Simulation summary

## monoclinic As1 Cd2 N1 Zn1 (#11)
PBEsol results
density of states within about 0.4 eV of the Fermi level: 0.191 states/eV per atom

## hexagonal Ag1 In7 (#187)
vdW-DF-cx results
remark: doubtful: it includes the strain energy of another functional's geometry
energy of formation: 0.05 eV/atom

## trigonal F6 Ga1 Ni1 Tl1 (#149), neutral O interstitial (Oᵢ), supercell size: 27 atoms, reference: pure elements
r2SCAN+rVV10 results
defect formation energy: 2.09 eV

## CdAl4SbP3Se (Pm)
HSE06 results
mean distance from P to its 4 nearest neighbours: 2.412 Å

## tetragonal P1 Ru1 Sr1 Zn1 (#129)
PET-OMat-S (machine-learned potential) results
volume: 22.5 Å³/atom

## monoclinic Hf2 N2 Ti1(0 0 1) slab (#12), thickness t = 11.3 Å
PBEsol results
surface energy: 2.48 J/m2

## Ba4PtPd2 (I-42d), Au substituting for Pt, 1 in 4
PBEsol results
remark: doubtful: two programs disagree under PBEsol
substitution energy: 0.08 eV

## monoclinic Ba1 O3 Pd1(1 0 0) slab (#12), thickness t = 19.5 Å
PBEsol results
surface energy: 0.44 J/m2

## monoclinic Cu1 Ni3 Ru4 (#10)
PBEsol results
density of states within about 0.4 eV of the Fermi level: 1.301 states/eV per atom

## orthorhombic As1 Ga1 In4 P4(1 0 0) slab (#44), thickness t = 8.2 Å
LDA results
electron affinity: 4.22 eV

## AlB2-type YB₂ (#191)
vdW-DF-C09 results
computed band gap: 0.00 eV
expt.: band gap 0 eV (metallic, no gap)

## orthorhombic Al2 Mn1 O8 W1 (#65)
r2SCAN results
largest spin moment on one atom: 2.592 μB